LAK ΔSCF on r²SCAN geometries predicts that a Ti atom (bonded to 3 N at 2.00 to 2.18 Å, 3 O at 2.17 to 2.66 Å and 1 F at 2.41 Å; bonded to the added F; in the electrode's outer plane that the polarization points towards) at interstitial F (1.6 Å into the electrode from the electrode's outer plane that the polarization points towards) in a stack of o-phase Hf₀.₅Zr₀.₅O₂ MIM stack (TiN(111) electrodes, O excess of 5.6 atoms nm⁻²) (remark: atoms' shifts narrowly missed their lab check; one small model of the interface; the oxide has a head-to-head domain wall; includes a wider rearrangement of the stack; atoms move off their sites; the defect has rebonded away from its first site) has a core-level Ti 2p binding-energy shift (relative to the same atom without the defect) of 0.12 eV. r2SCAN gives an O atom (bonded to 2 In and 4 Zn at 2.13 to 2.35 Å) in non-crystalline In–Ga–Zn oxide with [In]:[Ga]:[Zn] = 5:1:6 (quenched structure 7, no defects) (remark: such values missed their lab check; a learned potential made the glass) a quadrupole coupling C_Q of ¹⁷O of 2.09 MHz and a field-gradient asymmetry η of 0.79. binary-encounter-Bethe (BEB) theory on Hartree-Fock orbitals with an ωB97M-V threshold predicts that gaseous MnCp(CO)2(NCMe) (name: (acetonitrile)dicarbonyl(cyclopentadienyl)manganese) (remark: not checked against measurements) has a total electron-impact ionization cross section at 8 eV of 0.258 Å², a total electron-impact ionization cross section at 10 eV of 1.07 Å², a total electron-impact ionization cross section at 12 eV of 2.09 Å², a total electron-impact ionization cross section at 15 eV of 3.73 Å², a total electron-impact ionization cross section at 20 eV of 8.07 Å² and a total electron-impact ionization cross section at 30 eV of 15.9 Å². r²SCAN-D4/SMD//B3LYP-D4 gives the cleavage of the Hf–O bond by H₃PO₄ in water for the HfF₃-OHf(OH)₃ cluster model of HfO₂ (explicit solvation by 3 further H2O, 1 mol dm⁻³ etchant, mechanism in which the metal first coordinates the new ligand) (remark: this method missed its lab check; in ωB97M-V/SMD it lies below a neighboring minimum, so is no barrier from that side; includes the metal's uptake of water; the metal may hold too few waters; forms with a further bridge, which can be much lower, were left out) a Gibbs energy of the first transition state relative to the separated reactants (Hf-O forms, 25 °C) of -111.9 kJ/mol. BEEF-vdW on rescaled rev-vdW-DF2 geometries gives Co/Si-terminated CoSi(100) with one Co atom 0.9 Å below the surface replaced by Rh (remark: the same calculation in rev-vdW-DF2 missed its lab check on pure metals; the clean slab may be magnetic) a substitution energy (Rh taken from solid Rh, Co returned to ferromagnetic solid Co) of -0.47 eV. HISS gives a potassium-for-gallium substitution (K_Ga) in β-gallia (Ga site with O coordination number 6 and average bond distance 2.00 Å, supercell moment 1 μB for charge -1, 0 μB for charge -2) (remark: one charge is never the lowest (negative U); the host also self-traps holes; such barriers missed their lab check, and real ones can be far lower) a Marcus capture barrier (hole capture at charge -2) of 0.13 eV. r²SCAN+rVV10//rev-vdW-DF2 predicts that the reaction H2O* → OH* + H* on Ir(111) precovered with 3.1 acac per nm² (1.61 nm² cell, acac: acetylacetonate) (remark: the same calculation in rev-vdW-DF2 missed its lab check on clean surfaces' barriers; the layer has a lower arrangement that the search missed; the barrier may be too high, as the path starts above the reactants' lowest state; counts from the reactant's rearranged layer; the top may be too high, as its layer is in a higher form than the reactant's; the search may have missed a lower arrangement of the layer; the clean surface's cell may differ in width) has an energy of the transition state less that on the clean surface, both relative to the gas of -0.29 eV. rev-vdW-DF2 predicts that the band of the antisymmetric Mo-B stretch of B bonded to four Mo (mixed with the antisymmetric stretch of H bonded to B and Mo; one mode per cell) at the reacting site after the step BH3 → BH2* + H* on bare Mo(110) surface (A_cell = 1.1 nm²) (remark: not checked against measurements; the product may have lower forms) has an infrared intensity (per cell, field normal to the surface) of 0.0 km/mol. HSE06 gives a near-interface Si vacancy in SiO₂/Si(111) (depth 1.5 Å in Si (interface 2), site coordinated by 4 Si) (remark: one site in one model; shallow levels aren't counted; includes a wider rearrangement of the stack; the carrier is trapped on other atoms nearby) a stable charge with the Fermi level at the VBM of Si of 0.00 e and a stable charge with the Fermi level at the CBM of Si of -1 e. LAK on r²SCAN geometries predicts that Zn2SnO4 (P4122) with Cl on 3.12% of the O sites (1.5×10²¹ cm⁻³) (periodic array of neutral dopants, site beside 3 Zn and 1 Sn, at the undoped r2SCAN lattice, site symmetry 1, no spin-orbit coupling) (remark: the same calculation in HSE06 missed its lab check) has a computed change in the band gap (undoped host with as many electrons in jellium) of -0.008 eV, a rise of the absorption edge (undoped host with as many electrons in jellium) of 1.353 eV, an optical effective mass (undoped host with as many electrons in jellium) of 0.465 m_e and a unscreened plasma energy (undoped host with as many electrons in jellium) of 2.14 eV. RPBE//rev-vdW-DF2 predicts that the reaction Mo((CH3)3CN)2(N(CH3)2)2* → Mo((CH3)3CN)2(CH3NCH2)(N(CH3)2)* + H* on Si-terminated tetragonal MoSi2(112) precovered with 4.8 CH3 per nm² (1.65 nm² cell) (remark: the barrier may be too high, as the path starts above the reactants' lowest state; the surface itself rearranges; the layer rearranges into a higher form than its reference, and a lower one may exist; it binds differently on the clean surface) has an energy of the transition state less that on the clean surface, both relative to the gas of 1.15 eV. RPBE//rev-vdW-DF2 gives CHCCCHCHO adsorbed on the Rh(100) surface (remark: the same calculation in rev-vdW-DF2 missed its lab check) a formation energy (against CH4(g), H2O(g) and H2(g)) of 7.32 eV. rev-vdW-DF2 gives solid Os(C9H12)(C6H10)(CO) (C9H12 has SMILES C1=CC2CC=CC(C1)C2, C6H10 has SMILES C=C(C)C(=C)C) (molecular solid in P1̄, primitive cell of 2 formula units, assumed to pack like the corresponding ruthenium compound) (remark: this method missed its lab check on differences between like compounds; probably too high, as the crystal has no thermal expansion or disorder) a sublimation entropy at 298 K and 1 bar of 213 J/(mol K). r²SCAN ΔSCF on r²SCAN+rVV10 geometries predicts that a C atom (bonded to O and 2 C, and to Ru of the surface; one of 2 alike) of intact adsorbed acetylacetone (enol) on pristine Ru(0001) (surface coverage 0.99 nm⁻²) (remark: not checked against measurements) has a core-level C 1s binding-energy shift (relative to C bonded to O and 2 C in gaseous Hacac, C-O 1.25 Å, C-C 1.43 to 1.50 Å, after adding the adsorbate-free surface's work function) of -1.83 eV, an initial-state part of the C 1s shift (relative to C bonded to O and 2 C in gaseous Hacac, C-O 1.25 Å, C-C 1.43 to 1.50 Å, after adding the adsorbate-free surface's work function) of 1.42 eV and a final-state (screening) part of the C 1s shift (relative to C bonded to O and 2 C in gaseous Hacac, C-O 1.25 Å, C-C 1.43 to 1.50 Å, after adding the adsorbate-free surface's work function) of -3.25 eV. HSE06 on r²SCAN geometries gives a Zn atom (bonded to 4 O; 3.30 Å from the defect) at an O vacancy (charge +2; the missing O was bonded to 2 Ga and 1 Zn; nearest metals Zn at 2.0 Å, Ga at 2.2 Å, Ga at 2.9 Å, Zn at 3.3 Å and Ga at 3.5 Å) in amorphous Ga-Zn oxide (Ga:Zn = 1:1) (remark: such values missed their lab check; a learned potential made the glass) a quadrupole coupling C_Q of ⁶⁷Zn of 25.5 MHz. r²SCAN ΔSCF on r²SCAN+rVV10 geometries gives a W atom (bonded to 5 Cl, and to Co and 2 Si of the surface) of intact adsorbed WCl5 on CoSi₂(111) (bare, Si-Co-Si termination) (surface coverage 0.91 nm⁻²) (remark: its lab check passed, but had no case like this; may be in another magnetic state; its calibration, in a metal, may not carry over; at best metastable, as a reacted form is lower; less sure for a transition metal in a compound) a core-level W 4f7/2 binding energy (from the Fermi level, calibrated to one measured line) of 31.89 eV. optB88-vdW on rev-vdW-DF2 geometries gives an ordered monolayer of the thiol C6HF5S (R-SH → RS* + ½ H2, R = pentafluorophenyl) on clean TiN(100) surface (remark: this kind of calculation missed its lab check) a packing density with the lowest energy per molecule (out of 2.8, 3.2 and 3.74) of 2.80 molecules/nm². optB88-vdW on rev-vdW-DF2 geometries gives an ordered monolayer of the thiol C11H25NS (R-SH → RS* + H*, R = 11-aminoundecyl, H* on a surface anion) on bare monoclinic WO₃(001) substrate (3.69 molecules/nm², 2 per cell) (remark: this kind of calculation missed its lab check; such changes were mostly too negative; protons moved, so the layer isn't quite the equation's product) a change in work function on coating (the step in the vacuum level, with no band bending) of -2.44 eV. r²SCAN+rVV10 gives the band of the Si-O stretch of O bonded to Mo and Si (mixed with the Mo-O stretch of O bonded to Mo and Si; one mode per cell) at the reacting site after the step O-MoOCl3* + H2S → O-MoOCl2(SH)* + HCl (earlier: MoOCl4 binds at O-H and loses Cl as HCl) on OH-terminated α-cristobalite SiO₂(101) with 4.9 single Si-OH groups per nm² (A_cell = 1.6 nm²) (remark: the product may have lower forms) a mean length of the stretching bonds of 1.653 Å, a Cartesian force constant between the bond's two atoms (along the bond) of 16.6 eV/Å² and a share of the named motion in the band of 56 %. r²SCAN with a full core hole predicts that an O atom (neighbours Ga at 1.93 Å (which has 6 O), Ga at 1.94 Å (5 O), In at 2.04 Å (5 O)) in amorphous In-Ga mixed oxide with a molar In-to-Ga ratio of 3:1 (defect-free, melt-quenched sample 5, broadened by 1 eV, energy scale aligned to the experimental peak of ZnO) (remark: such values missed their lab check; a learned potential made the glass) has an onset of the O K-edge absorption (where the cross-section reaches 0.25 Mb) of 531.85 eV, a centroid of the O K-edge absorption (over 528 to 548 eV) of 538.72 eV, a peak energy of the O K-edge absorption (1st of 2 peaks) of 534.5 eV and a peak energy of the O K-edge absorption (2nd of 2 peaks) of 539.5 eV. rev-vdW-DF2 on r²SCAN+rVV10 geometries gives the reaction Zn-O + CH3OH → Zn-OCH3 + H-O of one molecule with one Zn-O bond in non-crystalline InGaZnO₄ (single representative site, bond length 1.95 Å, nearest neighbors 4 O for the attacked Zn and 2 Zn and 2 In for the leaving O, whose other bonds lie at 93°, 93° and 127° to the breaking bond) (remark: the same calculation in r2SCAN+rVV10 missed its lab check on reaction energies; a learned potential made the glass; other bonds change too; the search is unsure in glasses with a metal; the molecule falls apart with no barrier; the attacked bond doesn't fully break; includes a lasting rearrangement of the glass) a reaction energy (from the free gas and the empty glass, negative if favourable) of 2.86 eV. DD-RSH-CAM gives La on Al's site in luzonite Ga3AlAs4 (P-43m) (an ordered alloy) (remark: this charge state isn't settled) a distance from the La atom to its nearest neighbour, As (charge +1) of 2.80 Å, a displacement of the La atom from the lattice site (charge +1) of 0.71 Å, a distance from the La atom to its nearest neighbour, As (charge 0) of 2.78 Å and a displacement of the La atom from the lattice site (charge 0) of 1.08 Å. optB86b-vdW on r²SCAN geometries gives Be solute in IrSi (iridium monosilicide) (Pnma, orthorhombic) (element-rich limits at μi = μi(pure element) or where a vacancy formation energy reaches zero, other compounds neglected) (remark: not checked against measurements) an equilibrium activation energy of diffusion as an interstitial, from its most stable site (Ir-rich) of 1.61 eV and an equilibrium activation energy of diffusion as an interstitial, from its most stable site (Si-rich) of 1.86 eV. LAK on r²SCAN geometries predicts that an O atom (bonded to 2 In and 2 Ga; 3.11 Å from the defect) at an O vacancy holding one H (charge -1; as H on metal; the missing O was bonded to 1 In, 1 Ga and 1 Zn; nearest metals Zn at 1.9 Å, Ga at 1.9 Å, In at 2.2 Å, Ga at 3.2 Å and In at 3.7 Å) in non-crystalline In–Ga–Zn oxide with [In]:[Ga]:[Zn] = 3:2:1 (remark: such values missed their lab check; a learned potential made the glass; metals trap two of the electrons, and in HSE06 such forms are almost never as stable as charge +1) has a quadrupole coupling C_Q of ¹⁷O of 1.98 MHz.